First-principles data

PBE gives AuCu2AsSe3S in Cm (+3% uniaxial strain along [001], other dimensions held) a mean nearest-neighbour distance of 2.394 Å, a minimum distance from S to its nearest neighbors of 2.291 Å and a d_max from S to its first coordination shell of 2.523 Å.
LDA predicts that Sn7Se6Te in C2/m, no. 12 has a volume per atom of 26 Å3/atom.
r²SCAN+rVV10 gives BiLi2PO6 in P4/m, no. 83 (at p = 6 GPa) a calculated bandgap energy of 0.0 eV.
PBE gives InAlO3 in Cm an average electron effective mass of 0.26 m0.